| crystal | symmetry | functional | density [g/cm³] | average nearest-neighbor distance [angstrom] | lattice parameter a [angstrom] | c lattice constant [angstrom] | average C-site bond length (4 nearest neighbors) [angstrom] | lab value |
|---|---|---|---|---|---|---|---|---|
| CO2 | I-4m2 | PBE | 2.966 | 1.399 | 7.095 | 3.916 | 1.400 | CO2 (solid, Pa-3): density 1582 kg/m³ (183 K) |